According to r2SCAN, HfCoAs2 (P4/nmm) has a CIE L* of 80, an a* coordinate in CIELAB color space of 1, a CIELAB yellow-blue coordinate b* of 2 and a chroma in the CIE L*a*b* colour space of 3.

According to r2SCAN, Sn13Ni4Ca7 (No. 83) has a density of states at the Fermi energy including spin-orbit interaction of 0.42 per eV per atom.

At the r2SCAN level, TiMnP (P-62m) shows an average Bader charge of Ti of 1.38 e, an average Bader charge of Mn of 0.24 e and an average Bader charge of P of -1.62 e.

According to r2SCAN, GaZnCaSr (No. 38) has a Sr 4d projected DOS at the Fermi level (states/eV per Sr atom) of 0.86, a Ca 3d projected DOS at the Fermi level (states/eV per Ca atom) of 0.51, a Zn 3d projected DOS at the Fermi level (states/eV per Zn atom) of 0.009, a Ga 4s projected DOS at the Fermi level (states/eV per Ga atom) of 0.016 and a Ga 4p projected DOS at the Fermi level (states/eV per Ga atom) of 0.96.

At the r2SCAN level, CoMn2FeN4 (I-4) shows a ΔEf of -0.28 eV atom⁻¹.

According to HSE06, Tc2CoKO8 (No. 147) has a highest Co on-site moment magnitude within atom-centered spheres of 2.56 μ_B and a highest Tc on-site moment magnitude within atom-centered spheres of 0.20 μ_B.

At the HSE06 level, InYK2Cl6 (No. 146) shows a theoretical energy gap of 4.49 eV.

At the r2SCAN level, Rh4ThCa (No. 216) shows a volume per atom of 18.0 Å³ per atom.

At the r2SCAN level, LaPt5Sn2 (Immm) shows a width of the hyperbolic region of 0.00 eV and an average interband contribution to Im(ε) in the 800–2500 nm range of 42.

At the r2SCAN level, Ni5Fe2Zr2 (No. 12) shows a site-resolved magnetic moment (Zr) of -0.21 μ_B and a site-resolved magnetic moment (Fe) of 2.65 μ_B.

According to r2SCAN, InNiTi4N2 (No. 187) has an imaginary part of the dielectric constant due to interband transitions at 3 eV of 15 and an imaginary part of the dielectric constant due to interband transitions at 5 eV of 11.

At the r2SCAN level, Zn2PtMg (No. 139) shows an average interband contribution to Im(ε) in the 800–2500 nm range of 11.